DFT results

According to r²SCAN shifted to the HSE06 gap, BaPr2ZnS5 (I4/mcm, tetragonal) has a refractive index at 589 nm (across c) of 2.65 and a refractive index at 589 nm (along c) of 2.61.
At the r²SCAN+rVV10 level, Na3AmSb2 (P-3m1, trigonal) shows an energy of formation of -0.67 eV per atom.
According to r²SCAN, Sn2OF5 (C2/m, monoclinic) has a shear modulus of 26.1 GPa, a Young's modulus of 68.0 GPa, a Poisson ratio of 0.30, a density of 5.05 g/cm³, a hydrostatic bulk modulus of 54.4 GPa and a universal anisotropy index of 3.0.
According to r²SCAN+SOC, CsTlHg2Se4 (I222, orthorhombic) has a valence spin splitting of 66 meV, a conduction spin splitting of 0.00 meV and a conduction spin splitting coefficient α of 0.17 eV Å.